Computed values

Within DFT-LDA, C54 TiGe2 (+2% biaxial strain parallel to (100), zero out-of-plane strain) is found to have a lowest zone-center optical phonon frequency (negative if imaginary) of 88.88 cm-1. Ga4AlP2As3 (R3m, No. 160) (+1.5% equibiaxial strain in (0001)) was studied in r2SCAN meta-GGA, where its lowest zone-center optical phonon frequency (negative if imaginary) equals 48.97 cm-1. Rb2PdF3Cl (Amm2, No. 38) (sheared by +4.5% between the [001] and [010] axes) was studied in DFT (PBEsol), where its lowest zone-center optical phonon frequency (negative if imaginary) equals 65.10 cm-1. Within PET-MAD-S 1.6 (machine-learned potential), BaMgGaSn2 (I-4m2, No. 119) is found to have a lowest zone-center optical phonon frequency (negative if imaginary) of 17.85 cm-1. Within rVV10, HfZr3Se6Te2 (P3m1, No. 156) (+1.5% equibiaxial strain in (0001)) is found to have a lowest zone-center optical phonon frequency (negative if imaginary) of 15.81 cm-1. Pb2SbBr (R-3m, No. 166) was studied in PET-OMAD-S (machine-learned potential), where its lowest zone-center optical phonon frequency (negative if imaginary) equals 47.29 cm-1. Within DFT (PBEsol), MoN2 (P-6m2) (-3% biaxial strain in the (0001) plane) is found to have a lowest zone-center optical phonon frequency (negative if imaginary) of 598.7 cm-1, a mean phonon thermal conductivity κph at a temperature of 300 K of 206.2 W/(m·K), a κph(300 K) perpendicular to the c axis of 183.5 W/(m·K) and an average lattice thermal conductivity of the isotopically pure crystal at 300 K of 292.2 W/(m·K). alpha′-Ag3In (Pm-3m) (+0.5% uniaxial strain along [111]) was studied in BEEF-vdW (remark: doubtful: the k-mesh, or the interpolation on it, may be too coarse), where its lowest zone-center optical phonon frequency (negative if imaginary) equals 82.73 cm-1. Al5AsSb4 (R3m, No. 160) (+1% uniaxial strain parallel to [1-100]) was studied in PET-OMat-S (machine-learned potential), where its lowest zone-center optical phonon frequency (negative if imaginary) equals 37.73 cm-1. AgTi4 (I4/mmm) was studied in PET-OMat-S (machine-learned potential), where its lowest zone-center optical phonon frequency (negative if imaginary) equals 92.65 cm-1. Within MACE-MPA-0 (machine-learned potential), YSc2InN4 (P4/mmm, No. 123) (+1% equibiaxial strain in (001)) is found to have a lowest zone-center optical phonon frequency (negative if imaginary) of -48.30 cm-1. rock-salt CaO (Fm-3m) (+0.8% biaxial strain in the (111) plane) was studied in DFT-LDA, where its lowest zone-center optical phonon frequency (negative if imaginary) equals 282.5 cm-1, its average high-frequency dielectric constant equals 3.869, its mean long-wavelength refractive index equals 1.967 and its birefringence (ne − no) equals -0.006. Experimentally, unstrained CaO (Fm-3m) has a refractive index of 1.83 (at 589.3 nm, 293 K). Experimentally, unstrained CaO (NaCl type, Fm-3m) has an electronic permittivity of 3.28. Within DFT (PBEsol), Cd4MgZnSe5Te (Cm, No. 8) (-3% equibiaxial strain in (001)) is found to have a lowest zone-center optical phonon frequency (negative if imaginary) of 28.61 cm-1. Sr2AgAs (Fm-3m, No. 225) was studied in PET-MAD-S 1.6 (machine-learned potential), where its lowest zone-center optical phonon frequency (negative if imaginary) equals 78.23 cm-1. Within SevenNet-0 (machine-learned potential), Zr2WSi6 (C222) is found to have a lowest zone-center optical phonon frequency (negative if imaginary) of 83.03 cm-1. TaV3C2N2 (P3m1, No. 156) was studied in PET-OMAD-S (machine-learned potential), where its lowest zone-center optical phonon frequency (negative if imaginary) equals 121.7 cm-1.